When zinc metastannate (space group R3c) (-2.4% biaxial strain in the (0001) plane) is calculated with PET-OMAD-S (machine-learned potential), the energy difference ΔE with respect to the unstrained lattice is 13.42 meV/atom and the average in-plane stress (σ<sub>xx</sub> + σ<sub>yy</sub>)/2 (tensile > 0) is -7.967 GPa.
When AlInO<sub>3</sub> (space group R3m) (-1.5% biaxial strain in the (10-10) plane) is calculated with MACE-MPA-0 (machine-learned potential), the energy difference ΔE with respect to the unstrained lattice is 4.507 meV/atom and the average in-plane stress (σ<sub>xx</sub> + σ<sub>yy</sub>)/2 (tensile > 0) is -4.363 GPa.
When CoNi<sub>3</sub>Si<sub>4</sub> (space group Pm) (+4.5% biaxial strain in the (010) plane, other dimensions held) is calculated with GFN1-xTB (tight binding), the energy difference ΔE with respect to the unstrained lattice is 39.10 meV/atom and the average in-plane stress (σ<sub>xx</sub> + σ<sub>yy</sub>)/2 (tensile > 0) is 9.430 GPa.
When Al2GeSiO7 (space group Cm) (-0.5% biaxial strain in the (001) plane) is calculated with SevenNet-0 (machine-learned potential), the energy difference ΔE with respect to the unstrained lattice is 0.406 meV/atom and the average in-plane stress (σ<sub>xx</sub> + σ<sub>yy</sub>)/2 (tensile > 0) is -1.223 GPa.
We ran MACE-MPA-0+D3(BJ) (machine-learned potential) on O3-NaO<sub>2</sub>Rh (space group R-3m) (+3% biaxial strain in the (0001) plane) and found that its energy difference ΔE with respect to the unstrained lattice is 16.35 meV/atom and its average in-plane stress (σ<sub>xx</sub> + σ<sub>yy</sub>)/2 (tensile > 0) is 7.777 GPa.
When NbTaW<sub>2</sub> (space group P2/m) (-1.6% biaxial strain in the (001) plane) is calculated with DFT (PBE) (remark: doubtful), the energy difference ΔE with respect to the unstrained lattice is 8.323 meV/atom.
We ran DFT (PBEsol) on Hf2TiSiO8 (space group I-4m2) (-1.2% uniaxial strain along [110]) and found that its energy difference ΔE with respect to the unstrained lattice is 0.759 meV/atom and its uniaxial stress (tension positive) is -1.779 GPa.
We ran MACE-MPA-0 (machine-learned potential) on AgCuO4 (space group Imma) (+2% uniaxial strain along [010]) and found that its energy difference ΔE with respect to the unstrained lattice is 1.181 meV/atom and its uniaxial stress (tension positive) is 1.353 GPa.
When aluminum tantalate (space group C2/m) (-0.75% biaxial strain in the (001) plane) is calculated with PET-MAD-S 1.6+D3(BJ) (machine-learned potential), the energy difference ΔE with respect to the unstrained lattice is 1.701 meV/atom and the average in-plane stress (σ<sub>xx</sub> + σ<sub>yy</sub>)/2 (tensile > 0) is -3.161 GPa.
When GeO<sub>8</sub>Si<sub>2</sub>Sn (space group Pm) (+0.75% biaxial strain in the (001) plane) is calculated with rigid-ion Morse (force field), the energy difference ΔE with respect to the unstrained lattice is 1.465 meV/atom and the average in-plane stress (σ<sub>xx</sub> + σ<sub>yy</sub>)/2 (tensile > 0) is 3.273 GPa.
When antifluorite potassium oxide (-0.8% uniaxial strain along [111]) is calculated with DFT-LDA, the energy difference ΔE with respect to the unstrained lattice is 0.118 meV/atom and the uniaxial stress (tension positive) is -0.237 GPa.
We ran DFT (PBE) on Ge<sub>2</sub>NiRu (space group P2<sub>1</sub>) (+3% biaxial strain in the (010) plane, other dimensions held) and found that its energy difference ΔE with respect to the unstrained lattice is 23.17 meV/atom and its average in-plane stress (σ<sub>xx</sub> + σ<sub>yy</sub>)/2 (tensile > 0) is 8.313 GPa.
We ran PET-MAD-S 1.6 (machine-learned potential) on GaInN<sub>2</sub> (space group R3m) (-3.6% biaxial strain in the (0001) plane) and found that its energy difference ΔE with respect to the unstrained lattice is 38.65 meV/atom and its average in-plane stress (σ<sub>xx</sub> + σ<sub>yy</sub>)/2 (tensile > 0) is -13.42 GPa.
We ran DFT (PBE) on rhombohedral perovskite potassium niobate (+2% uniaxial strain along [0001]) and found that its energy difference ΔE with respect to the unstrained lattice is 2.630 meV/atom and its uniaxial stress (tension positive) is 3.342 GPa.
When Ba2TiRuO6 (space group Fm-3m) (+4.5% shear strain between [110] and [001]) is calculated with MACE-MPA-0 (machine-learned potential), the energy difference ΔE with respect to the unstrained lattice is 7.721 meV/atom and the σ<sub>shear</sub> is 4.162 GPa.
We ran Stillinger-Weber (force field) on gallium nitride (+2% biaxial strain in the (0001) plane) and found that its energy difference ΔE with respect to the unstrained lattice is 11.56 meV/atom and its average in-plane stress (σ<sub>xx</sub> + σ<sub>yy</sub>)/2 (tensile > 0) is 7.911 GPa.
We ran MACE-MPA-0 (machine-learned potential) on HfZr2TiO8 (space group Pm) (-1.5% biaxial strain in the (010) plane, other dimensions held) and found that its energy difference ΔE with respect to the unstrained lattice is 5.834 meV/atom and its average in-plane stress (σ<sub>xx</sub> + σ<sub>yy</sub>)/2 (tensile > 0) is -5.472 GPa.
When Cd<sub>4</sub>HgS<sub>2</sub>Te<sub>3</sub> (space group Cm) (+1% biaxial strain in the (100) plane) is calculated with Stillinger-Weber (force field), the energy difference ΔE with respect to the unstrained lattice is 1.621 meV/atom and the average in-plane stress (σ<sub>xx</sub> + σ<sub>yy</sub>)/2 (tensile > 0) is 0.857 GPa.
We ran rev-vdW-DF2 on cubic K3Bi (space group Fm-3m) (+2% uniaxial strain along [110], other dimensions held) and found that its energy difference ΔE with respect to the unstrained lattice is 1.307 meV/atom and its uniaxial stress (tension positive) is 0.493 GPa.
We ran PET-MAD-S 1.6 (machine-learned potential) on orthorhombic nickel germanide (space group Pnma) (+6.75% shear strain between [010] and [001]) and found that its energy difference ΔE with respect to the unstrained lattice is 12.21 meV/atom and its σ<sub>shear</sub> is 4.327 GPa.
We ran rigid-ion Morse (force field) on MgZr2O5 (space group Cmcm) (-1.5% biaxial strain in the (001) plane) and found that its energy difference ΔE with respect to the unstrained lattice is 8.297 meV/atom and its average in-plane stress (σ<sub>xx</sub> + σ<sub>yy</sub>)/2 (tensile > 0) is -6.611 GPa.
When BaPt<sub>2</sub>S<sub>3</sub> (space group P4<sub>1</sub>2<sub>1</sub>2) (-1.6% biaxial strain in the (001) plane) is calculated with PET-OMAD-S (machine-learned potential), the energy difference ΔE with respect to the unstrained lattice is 3.271 meV/atom and the average in-plane stress (σ<sub>xx</sub> + σ<sub>yy</sub>)/2 (tensile > 0) is -1.399 GPa.
We ran PET-MAD-S 1.6 (machine-learned potential) on δ-molybdenum mononitride (space group P6<sub>3</sub>mc) (+1.2% biaxial strain in the (0001) plane) and found that its energy difference ΔE with respect to the unstrained lattice is 3.738 meV/atom and its average in-plane stress (σ<sub>xx</sub> + σ<sub>yy</sub>)/2 (tensile > 0) is 4.852 GPa.
When HgSeTe<sub>2</sub>Zn<sub>2</sub> (space group P3m1) (-1.2% biaxial strain in the (0001) plane) is calculated with DFT (PBEsol), the energy difference ΔE with respect to the unstrained lattice is 2.412 meV/atom and the average in-plane stress (σ<sub>xx</sub> + σ<sub>yy</sub>)/2 (tensile > 0) is -1.083 GPa.